Calculated properties

At the hybrid DFT (HSE06) level, the point defect As_{Al}⁰ (site 2 of 4) in In₂Al₂AsSb₃ (space group Cm) (supercell size: 48 atoms, reference: pure elements) (remark: doubtful: it includes the strain energy of another functional's geometry) shows an energy of formation of 1.8 eV.
According to DFT (PBEsol), the point defect Vac_{As}⁰ (site 4 of 4) in Ga₂Al₂PAs₃ (space group Cm) (calculated in a cell of 32 atoms) (remark: doubtful) has a net μ_spin per cell of 0.332 μB and a highest spin moment of any atom of 0.038 μB.
According to hybrid DFT (HSE06), the point defect P_{N} (next to 2 Si) in Mg₂SnSiN₄ (space group P222₁) (doped with 12.5% phosphorus) has a calculated widest DOS gap near the Fermi level EF of 1.703 eV and a calculated E_LUMO − E_HOMO of 1.703 eV.
At the DFT (PBEsol) level, the point defect Vac_{In}⁰ (next to 1 N) in In₃NP₂ (space group P3m1) (+0.8% equibiaxial strain in (0001) ∥ cubic {111}, supercell size: 24 atoms, pure elemental reservoirs) (remark: doubtful) shows an energy of formation of 3.7 eV.